Computed values

rhombohedral thallium hexafluoroantimonate [R-3, #148], on the lattice of TlUF6 by r2SCAN meta-GGA => direction-averaged hole mass mh (harmonic mean) 3.366 mₑ
LaCo6As2 [P4/mmm] by PET-OMat-S (machine-learned potential) (remark: without LO-TO splitting) => highest-frequency Γ mode without LO–TO splitting 287 cm⁻¹
Zr4N3O [Cmmm] by SevenNet-l3i5 (machine-learned potential) => E_form -1.89 eV per atom
rhombohedral Ag2TeCl6 [R-3, #148], +1% biaxial strain in the (11-20) plane, other dimensions held by LC-ωPBE => calculated band gap 8.07 eV
rhombohedral Al2Ga2N3P [R3m, #160] by LAK (remark: doubtful: it includes the strain energy of another functional's geometry) => E_form -0.78 eV per atom
tetragonal Al3Cr4Nb [P4/mmm, #123] by r2SCAN meta-GGA => K0 133 GPa
monoclinic ordered Sr0.25Ca0.75GeO3 [Pm, #6] by r2SCAN meta-GGA => electron effective mass m* 0.48 mₑ
tetragonal Ni5PdPt4 [P4/mmm, #123] by DFT (PBEsol) => calculated band gap 0.00 eV
triclinic C5H3ClN2O2 [P1, #1], at 4 GPa by r²SCAN+D3(BJ) => calculated minimum vertical band gap 2.643 eV
NbSn2PtTe7Se [Pm] by DFT (PBEsol) => a-axis lattice constant 5.753 angstrom, unit-cell parameter b 8.000 angstrom, c 7.281 angstrom, density ρ 7.421 g/cc, average nearest-neighbour interatomic distance 2.699 angstrom, lattice angle β of the conventional cell 90.04 °
triclinic C26H18Se2 [P-1, #2] by MGGAC (remark: doubtful) => electron effective mass m* 7.88 mₑ
orthorhombic ScSrF5 [Immm, #71] by r2SCAN meta-GGA (remark: doubtful) => direction-averaged hole mass mh (harmonic mean) 7.364 mₑ
GaAlNSb [Pm] by HSE06 hybrid DFT => DOS near EF (about ±0.4 eV) 0.127 states/eV per atom
monoclinic SnPtHfS6 [Cm, #8] by TM => direction-averaged hole mass mh (harmonic mean) 1.206 mₑ
ScFeC2 [Amm2], on the lattice of ErFeC2 by HSE03 => DOS near EF (about ±0.2 eV) 0.274 states/eV per atom, spin polarisation in the vicinity of the Fermi level -29.29 %, max. atomic spin moment ms 2.429 μ_B
orthorhombic Au3Pt3Mn2 [Pmmm, #47] by DFT (PBEsol) => density ρ 17.31 g/cc, average nearest-neighbour interatomic distance 2.758 angstrom, a-axis lattice constant 3.963 angstrom, unit-cell parameter b 4.002 angstrom, c 7.776 angstrom, average Pt-site bond length (12 nearest neighbors) 2.788 angstrom
monoclinic MoSr3O6 [P21/c, #14] by PET-MAD-S 1.6 (machine-learned potential) => mean atomic volume 14.7 Å3/atom
tetragonal In2SnSe2Te2 [I-4m2, #119] by r2SCAN meta-GGA => mean atomic volume 29.2 Å3/atom
monoclinic MoPt2SnSe8 [P2/m, #10] by DFT-LDA => DOS near EF (about ±0.4 eV) 0.412 states/eV per atom
CoCu4Al5 [C2/m] by DFT-LDA => mean atomic volume 13.0 Å3/atom
trigonal strontium nitride [P-3m1, #164] by HSE06 hybrid DFT => mean atomic volume 24.5 Å3/atom
rhombohedral In4BPSb4 [R3m, #160] by DFT (PBEsol) => lowest Γ-point phonon frequency excluding acoustic modes (imaginary reported as negative) -122.0 cm⁻¹
monoclinic C2H6Se6 [P21/c, #14] by rVV10 => mean atomic volume 18.4 Å3/atom
Ag2Se [Cmcm] by r2SCAN meta-GGA => elastic-constant Debye temperature TD 130.1 K [observed: Ag2Se (P212121): Debye temperature 141 K (298 K)]